Computed values

fluorinated α-Al2O3 (0001) surface with 15.3 bridging F/nm², after uptake of 5.8 HF/nm² (1.37 nm^2 surface supercell) was studied in r2SCAN+rVV10 (remark: a rebuilt layer, which a real surface needn't reach), where its mean length of the intact back bonds to O before the modification (surface Al bonded to 1 F of the added atoms) equals 1.919 Å and its mean length of the intact back bonds to O after the modification (surface Al bonded to 1 F of the added atoms) equals 1.903 Å.